First-principles data

| Crystal | Symmetry | System | Method | Remark | Result |
|---|---|---|---|---|---|
| ThCr2Si2-type SrPd2Sb2 | I4/mmm | r2SCAN structure | DFT (r2SCAN) | - | G/A (ballistic) across (001) 0.570 ×10¹⁵ S/m²; G/A (ballistic) across (100) 0.438 ×10¹⁵ S/m²; G/A (ballistic) across (110) 0.430 ×10¹⁵ S/m²; G/A (ballistic) across (101) 0.463 ×10¹⁵ S/m²; G/A (ballistic) across (111) 0.445 ×10¹⁵ S/m² |
| a-In-Zn-O (cation ratio In:Zn = 1:1) | - | In atom (bonded to 5 O at 2.02 to 2.30 Å) (the lower in coupling of 2 such), defect-free, melt-quenched sample 1 | DFT (r2SCAN) | such values missed their lab check, which had only other elements; a learned potential made the glass; the sign means little, as η is near 1 | ¹¹⁵In NQCC (C_Q) -296 MHz; electric field gradient asymmetry parameter 0.96 |
| clean RuO2(110) | - | reaction H2 → H* + H*, A = 1.18 nm², P = 10 Pa | transition-state theory on rev-vdW-DF2//r²SCAN+rVV10 | r2SCAN+rVV10 missed its lab check on barriers; its electronic state is in doubt; r2SCAN+rVV10's magnetism here may be an artefact | Arrhenius activation energy at 250 °C, relative to the adsorbed state 0.28 eV; log10 of the forward rate constant from the adsorbed state (s⁻¹) at 250 °C 9.7; log10 of the backward rate constant (s⁻¹) at 250 °C 6.3; log10 of the site-normalised forward rate (s⁻¹) at 250 °C, reverse step neglected 3.5 |
| amorphous Ga-Zn oxide (Ga:Zn = 1:5) | - | Zn atom (bonded to 4 O; 3.83 Å from the defect) at interstitial H (charge -1; as H on metal; nearest metals Zn at 1.6 Å, Zn at 1.7 Å, Zn at 2.2 Å, Zn at 2.8 Å and Zn at 3.2 Å) | HSE06 on r²SCAN geometries | such values missed their lab check; a learned potential made the glass; usually not the lowest form at this charge; includes a lasting rearrangement of the glass; the sign means little, as η is near 1 | zinc-67 quadrupolar coupling C_Q 18.1 MHz |
| elementary step cyclo[C(CH2CH3)CH2CH2CHCHCH]* → cyclo[C(CH2CH3)CH2CHCHCHCH]* + H* on the Ru(10-15) surface | - | - | r²SCAN+rVV10//rev-vdW-DF2 | the same calculation in rev-vdW-DF2 missed its lab check | reaction barrier measured from the adsorbed reactant 0.25 eV; transition-state level on the energy profile, with the gas-phase reactant as zero -3.37 eV |
| amorphous In-Ga oxide (In:Ga = 1:1) | - | O atom (bonded to 2 In and 1 Ga; 2.99 Å from the defect) at interstitial H (charge +1; as a hydroxyl; nearest metals Ga at 2.5 Å, Ga at 2.6 Å, In at 2.7 Å, In at 3.0 Å and In at 3.0 Å) | DFT (r2SCAN) | such values missed their lab check; a learned potential made the glass | oxygen-17 quadrupolar coupling C_Q 4.49 MHz; electric field gradient asymmetry parameter 0.46 |
| rocksalt MgO with 2 Mg replaced by Be in a supercell of 16 formula units | - | one quasi-random cell, (001) film clamped to the lattice of TiN, space group P1, pseudocubic axes a ≤ b | r²SCAN+rVV10 | not checked against measurements; includes local shifts around the defects | average polar displacement of Mg along a 0.030 Å; mean Mg polar displacement along the b axis 0.016 Å; mean Mg polar displacement along the c axis 0.023 Å; point-charge polarization with formal ionic charges 20.1 μC cm⁻² |
| bcc Mo(110) / 3 atomic planes of Ta-terminated rock-salt TaN(111) / bcc W(110) junction | - | lowest layer named first, shared in-plane supercell holding 6:5:6 surface cells, peak strain 1.1%, angle between close-packed rows across the lower interface 19°, across the upper 19° | PBEsol with spin–orbit coupling + Landauer transport | the same calculation in r2SCAN missed its lab check on sharp joins of pure metals; an idealized interface | specific resistance (resistance × area) 2.12 fΩ m²; electron reflection coefficient R (mean), bottom Mo side incidence 74.0 %; average electron reflection coefficient, incident from the top W 58.8 %; Landauer conductance per unit area 0.3126 ×10¹⁵ S/m² |
| SiH2 adsorbed on monolayer MoS2 (freestanding) | - | adsorbed without dissociation, 0.72/nm² | HSE06-D3//r²SCAN+rVV10 | not checked against measurements | adsorption energy (negative if bound) -1.36 eV |
| an extra Rh atom in amorphous Si3N4 | - | charge +1, mean over cells | r²SCAN+rVV10 on r²SCAN geometries | not checked against measurements; a learned potential made the glass; the guest binds to a flaw of the glass in some cells; a lower path may be missing | energy barrier to migrate 10 Å from the most stable site 3.78 eV |
| α-cristobalite SiO2(101) with a single-silanol density of 4.9 × 10^14 cm⁻² | - | etch step (*O)2(*S)SiF + HF(g) + H2O(g) → (*O)(*S)SiF2 + *OH + H2O(g) (HF breaking the Si-O back bond, with H2O as the proton's relay; S in place of one of the site's O neighbours), surface unit cell of 1.63 nm² | HSE06-D3(BJ)//r²SCAN+rVV10 | not checked against measurements; a better way to the gas may need less | product desorption energy 0.37 eV |
| amorphous phase of In-Ga-Zn-O with 2:1:1 cation stoichiometry | - | O atom (neighbours Ga at 1.85 Å (which has 4 O), Zn at 1.90 Å (4 O), In at 2.22 Å (4 O), In at 2.32 Å (6 O); 3.49 Å from the defect) at an O vacancy holding one H (charge +1; as H on metal; the missing O was bonded to 1 In and 2 Ga; nearest metals In at 1.9 Å, Ga at 2.4 Å, Ga at 2.7 Å, Zn at 3.2 Å and Zn at 3.3 Å) | DFT (r2SCAN) | not checked against measurements; a learned potential made the glass; without the cell's charged background, about 0.2 eV higher per unit of positive charge; with the core hole its sign may differ | initial-state contribution to the O 1s binding energy shift from the average over O atoms in the defect-free film -0.07 eV; defect-induced initial-state shift in the O 1s binding energy of the same atom -0.35 eV |
| CH3CNC* on Rh(111) | - | - | rev-vdW-DF2 | - | nearest surface Rh distance from adsorbate C 1.99 Å; longest carbon-nitrogen bond length in the adsorbate 1.35 Å; C–C bond distance in the adsorbate 1.49 Å; d_C–H of the adsorbed species 1.10 Å |
| hydroxylated MgO(111), with 13.1 bridging OH per nm² | - | reaction O-H* + MgCp2 → O-Mg(C5H5)* + CpH (first ligand exchange), 0.91 nm² cell | r²SCAN+rVV10 | - | ΔZPE_ads before reaction 0.01 eV; change in the reaction energy on including ZPE, for separated reactants going to separated products -0.01 eV |
| isolated system of one neutral cesium atom and one neutral lutetium atom | - | lowest-energy electronic solution found, classical scattering integral over the repulsive part of the pair potential, Lu impact on Cs at rest, energy as E_lab | scalar-relativistic r²SCAN | not checked against measurements | cross-section for nuclear stopping at an energy of 232 eV 675 eV Å²; cross-section for nuclear stopping at an energy of 695 eV 1270 eV Å²; cross-section for nuclear stopping at an energy of 2316 eV 2380 eV Å²; cross-section for nuclear stopping at an energy of 6949 eV 4010 eV Å² |
| the aqueous conversion of [Zn(CH3S)(H2O)4]⁺ (distorted trigonal bipyramidal, singlet, ligand bound by 1 thiol S) to [Zn(CH3S)(H2O)5]⁺ (octahedral, singlet, ligand bound by 1 thiol S) | - | balanced by liquid water; ligand, in any protonation state: methanethiolate | LC-ωPBE-D3(BJ)/SMD//B3LYP-D4 with no outer waters | not checked against measurements | standard Gibbs energy change (ΔG°, 25 °C) 12.4 kJ mol⁻¹ |